Calculated properties

At the r2SCAN+rVV10 level, Tl4ThTe4 (C2/m) shows a V/N of 36.3 Å^3/atom.
According to r2SCAN, monoclinic BaVO2(PO4) (P2_1/c) has a conduction-band density-of-states effective mass of 11 m_e, an effective density of states for electrons at T = 300 K of 8.7e+20 cm^-3, a ΔE to next CB of 0.00 eV, an effective hole mass of 4.9 m_e, a valence band DOS mass of 4.4 m_e and a VB effective density of states at 300 K of 2.3e+20 cm^-3.
According to r2SCAN, orthorhombic Pr2ZrSe5 (Pnma) has an effective hole mass along the crystallographic c axis of 0.36 m_e, a mh* (∥ b) of 0.59 m_e and a hole effective mass along a of 0.91 m_e.
According to r2SCAN+rVV10, TlAgZrCl6 (P-31c) has a number of 3p electrons per chlorine atom in filled states of 5.4 and a VBM-referenced center of mass of the occupied Cl 3p partial DOS of -2.76 eV.
According to r2SCAN, tetragonal VPd9Zn2 (P4/mmm) has a bulk modulus of 175 GPa.
At the r2SCAN level, cubic MgTaCoRu (F-43m) shows a V/N of 14.3 Å^3/atom.
According to r2SCAN, Sc2ZrAu4Zn2 (Amm2) has a width of the hyperbolic region of 0.00 eV and an interband ε2 averaged over 800–2500 nm of 34.
At the r2SCAN level, rhombohedral Ba2CdTeO6 (R-3) shows an average Ba Bader charge of 1.61 e, an average Cd Bader charge of 1.40 e, an average Te Bader charge of 3.40 e and an average O Bader charge of -1.34 e.
According to r2SCAN, VW (Pm-3m) has a σ_abs/V for a small spherical nanoparticle in water at λ = 400–700 nm of 11 μm²/μm³ and a σ_abs/V for a small spherical nanoparticle in water at λ = 700–1350 nm of 4.9 μm²/μm³.
At the r2SCAN+rVV10 level, monoclinic Ba2(C2O4)2·7H2O (C2/c) shows an enthalpy of formation of -1.45 eV atom⁻¹.
At the r2SCAN level, Mg6MnRh5 (Cmmm) shows a 3d-projected local density of states at the Fermi level per eV per manganese atom of 0.28 and a 4d-projected local density of states at the Fermi level per eV per rhodium atom of 0.35.
At the r2SCAN+rVV10 level, monoclinic Ba2La3Te6 (C2/m) shows an enthalpy of formation of -1.92 eV atom⁻¹.
According to r2SCAN, orthorhombic Fe2Co (Cmcm) has a σ_abs/V for a small spherical nanoparticle in water at λ = 400–700 nm of 14 μm²/μm³ and a σ_abs/V for a small spherical nanoparticle in water at λ = 700–1350 nm of 5.9 μm²/μm³.
According to r2SCAN, V2Cr6Mn (C2/m) has a C11 of 261 GPa, a C12 of 35.3 GPa, a C13 of 44.9 GPa, a C22 of 275 GPa, a C23 of 21.9 GPa and a C33 of 270 GPa.
At the r2SCAN level, hexagonal TlCaP3O9 (P-6c2) shows a Pugh's ratio B/G of 2.60, a speed of sound (longitudinal) of 4.56 km s⁻¹, a shear sound velocity of 2.30 km s⁻¹, an average elastic wave velocity vm of 2.58 km s⁻¹, a Debye temp. of 308 K and a minimum phonon thermal conductivity of 0.82 W m-1 K-1.
According to r2SCAN, tetragonal WCrAsO (P4/nmm) has a nearest-neighbour Cr–O distance of 1.97 Å, a nearest-neighbour Cr–As distance of 2.53 Å and a nearest-neighbour W–As distance of 2.59 Å.
At the r2SCAN level, orthorhombic Y2Co3Ge5 (Ibam) shows a number of 4d electrons per yttrium atom in filled states of 2.2, a mean energy of the filled yttrium 4d states measured from the Fermi level of -2.97 eV, a number of 3d electrons per cobalt atom in filled states of 8.0, a mean energy of the filled cobalt 3d states measured from the Fermi level of -1.73 eV, a number of 4s electrons per germanium atom in filled states of 1.4 and a mean energy of the filled germanium 4s states measured from the Fermi level of -9.05 eV.
According to r2SCAN, cubic TiTcRhSn (F-43m) has a nearest-neighbour Tc–Sn distance of 2.72 Å, a nearest-neighbour Ti–Rh distance of 2.72 Å and a nearest-neighbour Ti–Tc distance of 2.72 Å.
According to r2SCAN, BaTaF7 (P21/m) has a number of 5p electrons per barium atom in filled states of 6.0, a VBM-referenced center of mass of the occupied Ba 5p partial DOS of -8.31 eV, a number of 5d electrons per tantalum atom in filled states of 2.0, a VBM-referenced center of mass of the occupied Ta 5d partial DOS of -3.44 eV, a number of 2p electrons per fluorine atom in filled states of 5.6 and a VBM-referenced center of mass of the occupied F 2p partial DOS of -1.71 eV.
According to r2SCAN, orthorhombic Sr2CaSn5 (Cmcm) has a colour parameter L* of 81, a color coordinate a* of -3, a CIE b* of 2 and a C* of 4.
According to r2SCAN+rVV10, HgInCl (I4/mmm) has a nearest-neighbour In–Cl distance of 2.83 Å and a nearest-neighbour Hg–Hg distance of 3.04 Å.
According to HSE06, monoclinic Na2UN3 (C2/m) has a calculated minimum direct energy gap of 1.08 eV, a calculated band-gap energy (incl. SOC) of 0.78 eV and a calculated minimum direct band gap with spin-orbit coupling of 0.78 eV.
At the r2SCAN+rVV10 level, monoclinic Cd4GeSe6 (Cc) shows a hole band mass in a direction inclined at 7° to [100] of 0.62 m_e, a mh* (∥ b) of 1.1 m_e and a hole effective mass at 7° from the c* axis of 2.3 m_e.
According to r2SCAN, orthorhombic Sc3Mg4Pd4 (Immm) has a number of 3d electrons per scandium atom in filled states of 1.8, a mean energy of the filled scandium 3d states measured from the Fermi level of -1.99 eV, a number of 4d electrons per palladium atom in filled states of 9.5 and a mean energy of the filled palladium 4d states measured from the Fermi level of -3.55 eV.